Simulation summary

Nb6AlSi2C3 (space group Cmcm) | MS0 | ΔHf: -0.49 eV/atom